Computed values

r2SCAN meta-GGA run on perovskite KYbF3 (remark: 4f levels left out) finished: median energy of the optical transitions = 17.30 eV
PBEsol+SOC run on SrCrF4 in I4/mcm, spins ferromagnetic finished: largest spin moment on one atom = 3.634 μB, largest orbital moment on one atom, in size = 0.015 μB